Simulation summary

formula, symmetry, case, functional, remark, result
MgLaCu2Al, I-4m2, "(100) surface, 4.1 Å film", r2SCAN+SOC, doubtful, average DOS within approximately ±0.2 eV of the Fermi level 0.912 states/eV per atom
tetragonal AlGa4CuTe8, P-42m, "neutral antisite Cu on the Ga sublattice (CuGa), relative to the pure elements, supercell of 28 atoms", PBEsol, -, formation enthalpy 0.94 eV